Calculated properties

Q: What does r2SCAN give for CoNi2Pt [No. 8]?
A: The EFG V_zz (Co) is 2.23 ×10²¹ V/m², the EFG asymmetry parameter η at the Co site is 0.27, the Co NQCC (absolute value) is 22.7 MHz, the maximum cobalt nuclear quadrupole resonance (NQR) frequency is 4.83 MHz, the EFG V_zz (Pt) is -7.75 ×10²¹ V/m² and the EFG asymmetry parameter η at the Pt site is 0.39.